Simulation summary

1. substitutionally Ti-doped Zn2SnO4 (P4122) (12.5% of Zn sites, 3.1×10²¹ cm⁻³), ordered neutral dopants, site CN = 6 (O neighbors), undoped-host lattice (r2SCAN), w/o SOC: LAK on r²SCAN geometries (remark: not checked against measurements; the band is ill-defined, so it's taken as rigid; the Fermi level is uncertain; dopant states pin the Fermi level, so the carrier count is an estimate) Fermi level above the conduction band edge 1.761 eV
2. beta-Ga2O3 (010) (clean surface), Cl atom (in Cl2HSi; bonded to Si, and to Ga of the surface) of reacted SiHCl3 (split into Cl2HSi (on Ga and O) and Cl (on Ga)), at a coverage of 0.73/nm²: r²SCAN+rVV10 (remark: the surface is metastable, as it has a lower form; other products may be lower) bond length Cl-Si 2.11 Å, bond length Cl-Ga (to the surface) 2.60 Å, height above the adsorbate-free surface's top heavy atom 1.9 Å
3. sapphire (Al2O3), substitutional Ru on the Al site, charge +1, spin 1, about C1 symmetry, nucleus: O with 3 Al at 1.86 to 2.02 Å and 1 Ru at 1.95 Å, 1.95 Å from the atom with the most spin: DD-PBE0 on HSE06 geometries (remark: the sign means little, as η is near 1) quadrupole coupling eQVzz/h of ¹⁷O 3.86 MHz
4. a-HfO2-coated a-InGaZnO4, O atom (bonded to 1 Ga at 1.84 Å and 2 In at 2.11 to 2.26 Å; 1.5 Å from the defect's centre; 5.0 Å into the amorphous InGaZnO4 from the interface) at interstitial H (charge +1; 4.0 Å into the amorphous InGaZnO4 from the interface) in a stack: HSE (remark: one small model of the interface) intrinsic-atomic-orbital (IAO) charge of O (ground state) -0.83 e